DFT results

RbLiMgS2 [I-4m2] / r²SCAN / bulk over shear modulus 1.71 / longitudinal sound speed 4.43 km/s / transverse sound speed 2.54 km/s / mean sound speed 2.82 km/s / Debye temperature 294 K / minimum lattice thermal conductivity 0.65 W/(m K)
Ca5As8 [C2/m] / r2SCAN+rVV10 / bulk over shear modulus 1.44 / longitudinal sound speed 4.88 km/s / transverse sound speed 2.93 km/s / mean sound speed 3.24 km/s / Debye temperature 330 K / minimum lattice thermal conductivity 0.70 W/(m K)
Y12Ni6Au [Im-3] / r²SCAN (remark: metallic, and in good metals electrons carry most of the heat) / bulk over shear modulus 2.92 / longitudinal sound speed 3.76 km/s / transverse sound speed 1.82 km/s / mean sound speed 2.05 km/s / Debye temperature 212 K / minimum lattice thermal conductivity 0.50 W/(m K)
Sr2Ti6O11N2 [Cm] / r²SCAN / bulk over shear modulus 2.27 / longitudinal sound speed 7.37 km/s / transverse sound speed 3.89 km/s / mean sound speed 4.34 km/s / Debye temperature 557 K / minimum lattice thermal conductivity 1.6 W/(m K)
Sr2Au3Al [Pmm2] / r²SCAN (remark: metallic, and in good metals electrons carry most of the heat) / bulk over shear modulus 2.98 / longitudinal sound speed 3.05 km/s / transverse sound speed 1.47 km/s / mean sound speed 1.65 km/s / Debye temperature 167 K / minimum lattice thermal conductivity 0.38 W/(m K)
LaCuAg [C2/m] / r²SCAN (remark: metallic, and in good metals electrons carry most of the heat) / bulk over shear modulus 3.92 / longitudinal sound speed 3.41 km/s / transverse sound speed 1.49 km/s / mean sound speed 1.68 km/s / Debye temperature 178 K / minimum lattice thermal conductivity 0.45 W/(m K)
Cu2InRuO6 [P-1] / r²SCAN / bulk over shear modulus 2.28 / longitudinal sound speed 5.49 km/s / transverse sound speed 2.89 km/s / mean sound speed 3.23 km/s / Debye temperature 430 K / minimum lattice thermal conductivity 1.3 W/(m K)
Ba3Cu2Al7 [R-3m] / r²SCAN (remark: metallic, and in good metals electrons carry most of the heat) / bulk over shear modulus 1.62 / longitudinal sound speed 4.67 km/s / transverse sound speed 2.72 km/s / mean sound speed 3.01 km/s / Debye temperature 318 K / minimum lattice thermal conductivity 0.70 W/(m K)